Calculated properties

compound & system & method & remark & E$_t$ − E$_v$ (0/-1), 4H-SiC [eV] \\
\hline
interstitial C near the interface of SiO$_2$ on the polar faces of 4H-SiC & 0.7 Å into the 4H-SiC from interface 2, the C face, (000-1), of 4H-SiC against SiO2, bonded to 1 C + 3 Si at charge +2, bonded to 1 C + 1 H + 2 Si at charge -2 & r2SCAN meta-GGA & one site in one model; the defect moves or rebonds away from this site; its depth differs with its charge; the same calculation in HSE06 missed its lab check & 2.04 \\